Calculated properties

Within r2SCAN, Ti10GeSi5 (space group I422) is found to have a net moment of 0.00 μB per atom.
Al4Os4Ge3 (space group P-4c2) was studied in r2SCAN, where its shear modulus equals 108 GPa and its Young's modulus equals 275 GPa.
Within r2SCAN, CoNi (space group Pmma) is found to have an energy of formation of -0.02 eV per atom.
Within the Boltzmann equation for a metal (r²SCAN, scaled by Ziman's formula, with PBEsol's spin-orbit correction), CrB-type AlHf (spin-orbit: if heavy) is found to have a phonon-limited resistivity at 77 K by Ziman's formula in r2SCAN, with any correction for spin-orbit coupling of 4.59 μΩ cm.
Within r2SCAN, ScAc4Y5La2O18 (space group P2_1/c) (remark: without LO-TO splitting) is found to have a top optical phonon of 622 cm⁻¹.
Within r2SCAN, VZrCr2O6 (space group R3) (remark: the magnetic order is undecided) is found to have a largest atomic moment of 2.43 μB, a magnetisation of 0.00 T and a lead of parallel spins over the best other order of -49.3 meV per magnetic atom.
Within r2SCAN, Sc2SeS2 (space group Immm) is found to have a density of 3.39 g/cm³, an energy above competing phases of 13 meV/atom and a cohesive energy of 5.41 eV/atom.
Within r2SCAN, Ti5Al2Ga2CaN10 (space group P3m1) is found to have a density of 4.88 g/cm³, an energy above competing phases of 45 meV/atom, a cohesive energy of 5.83 eV/atom and a states at Fermi level of 0.25 per eV per atom.
AlFeO3 (space group R3c) (temperature: 300) was studied in Boltzmann equation in the hybrid HSE06, where its mean width of the phonons, as a share of their frequency, at 300 K by the Boltzmann equation in HSE06 equals 1.33 % and its share of the lattice thermal conductivity that is tunnelling between modes at 300 K by the Boltzmann equation in HSE06 equals 2.76 %.
Within r2SCAN, Pb2Nd2Ca4CO (space group P4/mmm) is found to have an energy of formation of -1.14 eV per atom.
tetrairon mononitride (space group I4/mmm) was studied in r2SCAN, where its energy of formation equals -0.06 eV per atom. Measurements on Fe4N (Pm-3m) find a formation enthalpy of -2.6 kcal/mol (298 K).
AlGaHgSiAs4 (space group I-4) was studied in r²SCAN+rVV10, where its volume equals 23.1 Å³ per atom.
Sc5Y10TlK14S30 (space group C2/m) was studied in r2SCAN, where its energy of formation equals -2.10 eV per atom.
Within r²SCAN+rVV10, Li5Te4I (space group I4/mmm) is found to have a spin polarisation of the current, negative for the minority spin of 0.00 %, a root-mean-square Fermi velocity of 4.17 10⁵ m/s, a lowest plasma frequency of any direction of 1.18 eV, a resistivity times mean free path of 17.6 10⁻¹⁶ Ω m², a resistivity times mean free path, along the best axis of 12.4 10⁻¹⁶ Ω m² and a resistivity times mean free path, along the worst axis of 99.4 10⁻¹⁶ Ω m².
Within r2SCAN, Zr8N7 (space group P4/mmm) is found to have a density of 7.11 g/cm³, an energy above competing phases of 18 meV/atom, a cohesive energy of 7.09 eV/atom and a states at Fermi level of 0.33 per eV per atom.
Within QSGW, MgZnTe2 (space group I-42d) is found to have a least direct gap by QSGW of 3.65 eV.